First-principles data

crystal & system & method & remark & energy of the transition state less that on the clean surface, both relative to the gas [eV] \\
\hline
dissociation of adsorbed N2O into adsorbed N2 and O on the Rh(111) surface precovered with 1.9 MeCp ligands per nm² & periodic surface cell of 1.57 square nanometres & optB88-vdW//rev-vdW-DF2 & the same calculation in rev-vdW-DF2 missed its lab check on clean surfaces' barriers; the clean surface's cell may differ in width & -0.38 \\
reaction Ir(MeCp)(chd)* → Ir(MeCp)* + chd* on Ir(211) precovered with 1.6 (MeCp) per nm² & 1.82 nm² cell, chd: 1,3-cyclohexadiene & r2SCAN+rVV10//rev-vdW-DF2 & the same calculation in rev-vdW-DF2 missed its lab check on clean surfaces' barriers; the clean surface's value is doubtful & 2.58 \\
formation of OOH* and H* from H2O2* on the Mo(110) slab with Cp preadsorbed at a surface density of 2.3 nm⁻² & periodic surface cell of 1.75 square nanometres & rev-vdW-DF2 & this method missed its lab check on clean surfaces' barriers; only an estimate, as no saddle converged; a reactant or product has no intact minimum; the clean surface's cell may differ in width; the clean surface's value is doubtful & -0.72 \\
reaction HCOOH* → HCO* + OH* on Ru(0001) precovered with 1.3 hfac per nm² & 1.59 nm² cell, hfac: hexafluoroacetylacetonate & optB88-vdW//rev-vdW-DF2 & the same calculation in rev-vdW-DF2 missed its lab check on clean surfaces' barriers; the clean surface's cell may differ in width & -0.17 \\